First-principles data

1. LaN2 (Fm-3m): r2SCAN+SOC average volume per atom 16.5 Å³ per atom
2. Cs2OsO2F4 (I4/mmm): HSE06 calculated gap between the highest occupied and lowest unoccupied levels 3.177 eV
3. Zr2Ni2In(110) surface (Cmmm), film 15.0 angstroms in thickness: SevenNet-l3i5 (machine-learned potential) surface energy γ 1.44 J/m2
4. Sc2SbS (Pnma): r2SCAN cell parameter a 6.703 Å, unit-cell edge length b 4.001 Å, cell length c 13.23 Å, volumetric mass density 4.563 g/cm^3, mean NN distance 2.649 Å, minimum atomic pair distance r_min 2.531 Å
5. FeGe3 (P-1): MACE-MPA-0 (machine-learned potential) G_Hill 27.96 GPa, VRH Young's modulus 74.29 GPa, Poisson's ratio (Voigt–Reuss–Hill average) 0.328, isotropic aggregate VP 3.902 km/s, vt (polycrystal) 1.972 km/s, Debye temperature from elastic constants 262.3 K
6. V3PO7(11-20) surface (R3m), film 8.0 angstroms in thickness: r2SCAN calculated Eg 0.45 eV
7. Ca2Pd3(110) surface (Cmce), film 9.4 angstroms in thickness: r2SCAN calculated Eg 0.00 eV
8. BaCrS2(100) surface (P4/nmm), film 9.1 angstroms in thickness: r2SCAN net spin moment 1.00 μB/atom
9. Sc14Hf14Ir19Pd2 (P1), far configuration: PBEsol (remark: doubtful: the cells may differ in a second way, such as a distortion that only some of them made, so their differences needn't come from the stated change) E(pair) − E(isolated defects) -0.115 eV
10. YMnSiN, film, in (100) orientation,, about 7 Å thick, orientation given in the ordered crystal's axes, with cobalt in place of the outermost manganese: PBEsol+DMFT largest long-lived d-shell local moment in the paramagnetic state 1.559 μB, instantaneous d-shell moment (maximum over sites) 2.377 μB
11. Co2ZnGe(110) surface (P4/mmm), film 6.0 angstroms in thickness: PBEsol near-Fermi-level density of states (DOS, window half-width ≈ 0.2 eV) 1.013 states/eV per atom
12. LiCa4B3N6 (Im-3m): WC calculated largest energy gap near the Fermi level 2.112 eV, calculated gap between the highest occupied and lowest unoccupied levels 2.112 eV